## shorted capacitor of tetragonal (P4mm) BaTiO$_{3}$ (001) on SrO-ended SrRuO$_{3}$(001) and under Al(001), 17 cation planes thick, ending in TiO2, cubic perovskite SrRuO3 and fcc Al strained to fit the film, abrupt single-domain model, polarized away from the top interface, at the interface that the polarization points toward
r²SCAN+rVV10 results
remark: not checked against measurements; an electrode reconstructed
number of contacts per unit area between film Ti and electrode Sr atoms: 25.4 per nm²
length of the shortest contact between titanium in the film and strontium in the electrode: 3.41 Å
avg. contact length, film Ti to electrode Sr: 3.41 Å
number of contacts per unit area between film Ba and electrode Sr atoms: 6.4 per nm²
length of the shortest contact between barium in the film and strontium in the electrode: 4.01 Å
avg. contact length, film Ba to electrode Sr: 4.01 Å